First-principles data

[GGA-PBEsol] Ca1 Sn4 Tl1 (space group Immm, No. 71): V/N = 27 A^3/atom
[DFT-LDA] Au1 V1 (space group P4/mmm, No. 123) (remark: not the ground state; doubtful): V/N = 15 A^3/atom